DFT results

crystal; case; functional; remark; common logarithm of the net per-site reaction rate in s⁻¹ at 250 °C, competition from other reactions ignored; common logarithm of the net per-site reaction rate in s⁻¹ at 400 °C, competition from other reactions ignored; common logarithm of the net per-site reaction rate in s⁻¹ at 550 °C, competition from other reactions ignored
a-SiO2 (4.1 OH/nm²); "reaction O-[C4H12NSi]* + MoO2Br2 → O-MoOBr2(O[C4H12NSi])* at a full inhibitor layer of bis(dimethylamino)dimethylsilane (bound by SiMe2(NMe2)2 + H* → SiC4H12N* + C2H7N; 2.1 per nm²), less one molecule per cell,, surface cell area 1.45 nm², p = 10 Pa"; transition-state theory on optB88-vdW//r²SCAN+rVV10; "not checked against measurements; an unconfirmed saddle; one patch of a glass that a learned potential made; the product can fall back, so it assumes a further step that takes 1 s; the reference layer relaxed to a lower form; the slab has a lower form; with estimated vibrations"; -9.5; -9.1; -10.0